## Nb2ZnAl3(10-10) [No. 194], slab thickness = 13.3 Å
r2SCAN results
average DOS within approximately ±0.2 eV of the Fermi level: 0.488 states/eV per atom

## La3Co(100) [No. 62], slab thickness = 10.4 Å
HSE06 results
average DOS within approximately ±0.2 eV of the Fermi level: 0.894 states/eV per atom

## AuCu4 [No. 139]
PBEsol results
average DOS within approximately ±0.2 eV of the Fermi level: 0.286 states/eV per atom
Hill-averaged shear modulus GH: 39.32 GPa
VRH-averaged elastic modulus E: 109.4 GPa
elastic tensor component C11: 214.4 GPa
elastic tensor component C12: 136.9 GPa
elastic tensor component C13: 160.2 GPa

## ZrPd2Cu(001) [No. 59], slab thickness = 9.7 Å
HSE06 results
average DOS within approximately ±0.2 eV of the Fermi level: 0.453 states/eV per atom

## Sc4Ir2Si [R-3m]
PBEsol results
average DOS within approximately ±0.2 eV of the Fermi level: 0.485 states/eV per atom
Hill-averaged shear modulus GH: 39.66 GPa
VRH-averaged elastic modulus E: 107.7 GPa
elastic tensor component C11: 173.7 GPa
elastic tensor component C12: 118.7 GPa
elastic tensor component C13: 94.48 GPa

## In3SnBi [No. 11]
vdW-DF3-opt2 results
remark: doubtful
average DOS within approximately ±0.2 eV of the Fermi level: 0.337 states/eV per atom

## LaY2ScIn4(11-20) [No. 166], slab thickness = 13.1 Å
vdW-DF3-opt1 results
average DOS within approximately ±0.2 eV of the Fermi level: 0.895 states/eV per atom

## Nb5VW4 [P4/mmm], (101) surface, 12.5 Å film
HISS results
average DOS within approximately ±0.2 eV of the Fermi level: 0.642 states/eV per atom

## YRh4Ga2Al(10-10) [No. 166], slab thickness = 3.7 Å
PBEsol results
average DOS within approximately ±0.2 eV of the Fermi level: 0.542 states/eV per atom

## Ba2RhNi2 [R-3m], (11-20) surface, 4.2 Å film
HSE06 results
average DOS within approximately ±0.2 eV of the Fermi level: 0.664 states/eV per atom

## AuGa, film with its surfaces parallel to the (10-10) planes, approximately 10 Å thick, with Si on the outermost Ga sites
vdW-DF-cx results
remark: doubtful
average DOS within approximately ±0.2 eV of the Fermi level: 0.341 states/eV per atom

## Ca4Mg5Sc(110) [No. 123], slab thickness = 5.4 Å
r2SCAN results
average DOS within approximately ±0.2 eV of the Fermi level: 1.001 states/eV per atom

## Nb2V3Al(10-10) [No. 194], slab thickness = 4.2 Å
r2SCAN+rVV10 results
average DOS within approximately ±0.2 eV of the Fermi level: 1.238 states/eV per atom

## BaSr4Ca8 [C2/m], (110) surface, 10.3 Å film
optB88-vdW results
average DOS within approximately ±0.2 eV of the Fermi level: 1.455 states/eV per atom

## MnFe4(010) [No. 69], slab thickness = 5.9 Å
r2SCAN results
remark: doubtful
average DOS within approximately ±0.2 eV of the Fermi level: 1.004 states/eV per atom
spin polarisation near the Fermi level: -49.83 %
maximum site-projected spin moment: 3.268 μB

## CaAuBi2(100) [No. 139], slab thickness = 11.7 Å
PBEsol results
average DOS within approximately ±0.2 eV of the Fermi level: 0.482 states/eV per atom

## WMn2Ga(110) [No. 225], slab thickness = 4.1 Å
HSE06 results
remark: doubtful: the cells may be in different spin or electronic states, so their differences needn't come from the stated change
average DOS within approximately ±0.2 eV of the Fermi level: 0.348 states/eV per atom
spin polarisation near the Fermi level: -68.26 %
maximum site-projected spin moment: 3.470 μB

## BaPdZnSb2(110) [No. 129], slab thickness = 7.1 Å
HSE03+SOC results
average DOS within approximately ±0.2 eV of the Fermi level: 0.346 states/eV per atom

## TiNbMo(11-20) [No. 156], slab thickness = 4.5 Å
HSE03+SOC results
average DOS within approximately ±0.2 eV of the Fermi level: 1.251 states/eV per atom

## Ta3TiC3Si [No. 8]
r2SCAN results
average DOS within approximately ±0.2 eV of the Fermi level: 0.297 states/eV per atom
Hill-averaged shear modulus GH: 97.60 GPa
VRH-averaged elastic modulus E: 237.6 GPa
νH: 0.217
longitudinal sound velocity vl (polycrystalline): 5.206 km s⁻¹
isotropic aggregate VS: 3.129 km s⁻¹

## Sc2TiZn3(101) [No. 123], slab thickness = 12.3 Å
r2SCAN results
average DOS within approximately ±0.2 eV of the Fermi level: 1.038 states/eV per atom

## BaZnSn2(001) [No. 63], slab thickness = 7.1 Å
r2SCAN+SOC results
remark: doubtful
average DOS within approximately ±0.2 eV of the Fermi level: 0.512 states/eV per atom

## TiNbNi2Zn2 [P-3m1], (10-10) surface, 14.7 Å film
HSE06 results
average DOS within approximately ±0.2 eV of the Fermi level: 0.468 states/eV per atom

## GeSiC [No. 119]
PBEsol results
average DOS within approximately ±0.2 eV of the Fermi level: 0.220 states/eV per atom